First-principles data

crystal; space group; system; method; result
SrLaTi₂O₆; Pmn2₁; -; PBEsol+DMFT; "largest lasting moment of a d shell in the paramagnet 0.196 μB; largest instantaneous moment of a d shell 1.263 μB"
Mg₃VO₄; Pm-3m; Cr(V) center, 1 in 4; PBEsol+DMFT; "largest lasting moment of a d shell in the paramagnet 3.863 μB; largest instantaneous moment of a d shell 3.909 μB"
TiMnIrSn; F-43m; -; PBEsol+DMFT; "largest lasting moment of a d shell in the paramagnet 0.309 μB; largest instantaneous moment of a d shell 1.883 μB"
Ti₄MoWP₄; P4/m; -; PBEsol+DMFT; "largest lasting moment of a d shell in the paramagnet 0.100 μB; largest instantaneous moment of a d shell 1.726 μB; mass enhancement of the quasiparticles 1.115"
Ni2AuCu; P4mm; (110) surface, 3.8 Å film; PBEsol+DMFT; "largest lasting moment of a d shell in the paramagnet 0.653 μB; largest instantaneous moment of a d shell 1.032 μB; mass enhancement of the quasiparticles 4.785"
BaLaCuO₄; I4mm; Zn(Cu) center, 1 in 5; PBEsol+DMFT; "largest lasting moment of a d shell in the paramagnet 0.173 μB; largest instantaneous moment of a d shell 0.912 μB"
MnFe₂CoPt₂; P4mm; -; PBEsol+DMFT; "largest lasting moment of a d shell in the paramagnet 2.430 μB; largest instantaneous moment of a d shell 2.731 μB"
FeAuZn; P4/nmm; (101)-oriented surface, 11.3 Å film; PBEsol+DMFT; "largest lasting moment of a d shell in the paramagnet 2.644 μB; largest instantaneous moment of a d shell 2.793 μB"